DFT results

tetragonal ordered Al0.5In0.5O in I4mm, No. 107, ε_[110] = -1%, uniaxial; HLE17; calculated band gap Eg: 2.91 eV
rhombohedral Al5PAsSb3 in R3m, No. 160; r²SCAN+D4 (remark: doubtful: it includes the strain energy of another functional's geometry); formation energy from the elements: -0.34 eV atom⁻¹
monoclinic FrAu2CuSe2 in C2/m, No. 12; PBEsol (remark: without LO-TO splitting); top zone-centre optical mode: 305 1/cm
rhombohedral Al2Ni3As in R-3m, No. 166, using the Mg2Ni3As cell parameters; mBEEF (remark: doubtful: the average over energy may be far from the value at the Fermi level itself, and can even change the other way); density of electronic states g(E) within roughly 0.2 eV on either side of the Fermi level: 0.531 states/eV per atom
Hg2SnSiAs4 in I-42m; AM05; density of electronic states g(E) within roughly 0.2 eV on either side of the Fermi level: 0.129 states/eV per atom
tetragonal VPt in P4/mmm, No. 123, +2% uniaxial deformation along [001], cell otherwise fixed; optB88-vdW; lowest q = 0 optical phonon frequency ν_opt (minus sign if imaginary): 150.5 1/cm
tetragonal La2PdZnAs2O2 in P-4m2, No. 115; HSE06; V/N: 18.8 A^3/atom
tetragonal NbIrAl2 in P4/mmm, No. 123; SCAN; calculated band gap Eg: 0.00 eV
AlBP2 in P-4m2; PBEsol (remark: without LO-TO splitting); top zone-centre optical mode: 666 1/cm
tetragonal Y3ZnHgIn in I4/mmm, No. 139; HSE06; formation energy from the elements: -0.54 eV atom⁻¹
InGe in P4/mmm; r2SCAN; D_calc: 6.976 g/cm³; average nearest-neighbor distance ⟨dNN⟩: 3.099 Å; unit cell dimension a: 3.323 Å; lattice parameter c: 4.042 Å; average Ge-site bond length (12 nearest neighbors): 3.174 Å
tetragonal YRu2Sb2 in I4/mmm, No. 139; PET-OMat-S (machine-learned potential); bulk elastic modulus: 114 GPa
rhombohedral RuPt4 in R-3m, No. 166; r2SCAN; V/N: 14.9 A^3/atom
cubic FePd7 in Fm-3m, No. 225; PBEsol; density of electronic states g(E) within roughly 0.2 eV on either side of the Fermi level: 1.313 states/eV per atom; spin polarization ratio near the Fermi energy: -31.59 %; highest spin moment of any atom: 3.380 Bohr magnetons
trigonal BiSb3Te4I4 in P3m1, No. 156; HSE06+D3(BJ); C33: 39.15 GPa; C44: 17.59 GPa; maximum zone-centre phonon frequency ω_max of the modelled cell: 185.7 1/cm; alloy formation enthalpy from the P3m1 parent compounds BiTeI and SbTeI: -0.456 meV atom⁻¹; Poisson's ratio from the Hill-averaged bulk and shear moduli: 0.245
cubic BaMgAgBi in F-43m, No. 216; r2SCAN; V/N: 29.9 A^3/atom
2H-AgAlO2, +1% isotropic strain within the (0001) plane; PBEsol; E_strained − E_unstrained: 2.192 meV atom⁻¹; average in-plane stress (tensile positive): 3.492 GPa
tetragonal CsRbS in P42/mmc, No. 131; r²SCAN+rVV10; mh* (harmonic average over directions): 2.146 mₑ
tetragonal HfZrIr2As2 in P-4m2, No. 115; BEEF-vdW (remark: without LO-TO splitting); top zone-centre optical mode: 229 1/cm
orthorhombic InSnF5 in Immm, No. 71, +1.5% isotropic strain within the (001) plane; AM05; E_strained − E_unstrained: 2.755 meV atom⁻¹; average in-plane stress (tensile positive): 1.362 GPa
rhombohedral TaNiCo3Cu in R3m, No. 160; MACE-MPA-0 (machine-learned potential); bulk elastic modulus: 234 GPa
tetragonal HfIrAu2 in P4/mmm, No. 123; LDA; density of electronic states g(E) within roughly 0.2 eV on either side of the Fermi level: 0.718 states/eV per atom; average Fermi velocity: 3.292 10⁵ m/s
tetragonal Ga2Te5 in I4/m, No. 87, -1.2% isotropic strain within the (001) plane; r2SCAN (remark: without LO-TO splitting); top zone-centre optical mode: 237 1/cm
InGaAl2P2Sb2 in P2; PBEsol; Hill shear modulus: 32.61 GPa; Hill Young's modulus EH: 83.35 GPa; maximum zone-centre phonon frequency ω_max of the modelled cell: 376.8 1/cm; alloy formation enthalpy from the P2221 parent compounds InAlPSb and GaAlPSb: 5.664 meV atom⁻¹; Poisson's ratio from the Hill-averaged bulk and shear moduli: 0.278; calculated Vickers hardness (empirical relation): 4.924 GPa
monoclinic Li3TaO4 in C2/m, No. 12, +2% isotropic strain within the (001) plane; MACE-MPA-0 (machine-learned potential); E_strained − E_unstrained: 4.674 meV atom⁻¹; average in-plane stress (tensile positive): 3.678 GPa
WPtCu in P-6m2; HSE06; bulk elastic modulus: 275 GPa
LaCoPoO6 in P312; PET-MAD-S 1.6 (machine-learned potential); lowest q = 0 optical phonon frequency ν_opt (minus sign if imaginary): 99.35 1/cm
La2PtCu in Amm2; r2SCAN; lowest q = 0 optical phonon frequency ν_opt (minus sign if imaginary): 67.95 1/cm
rhombohedral Y3As2 in R-3m, No. 166; r2SCAN; D_calc: 4.939 g/cm³; average nearest-neighbor distance ⟨dNN⟩: 2.844 Å; unit cell dimension a: 4.060 Å; lattice parameter c: 29.43 Å; mean first-shell distance at the Y site: 2.865 Å
Ti3Zn2Ga in P4/mmm, -0.75% biaxial strain in the (001) plane; HISS; V/N: 15.2 A^3/atom
rhombohedral KTlPb2Cl6 in R3, No. 146, biaxially strained by +3% in the (10-10) plane, cell otherwise fixed; HSE06; calculated minimum direct band gap: 3.961 eV
rock-salt ZnO, ε_[001] = -0.75%, uniaxial; GW (G0W0@HSE06); calculated minimum direct band gap: 4.377 eV [measured: unstrained ZnO (P63mc): band gap 3.3 eV (298 K)]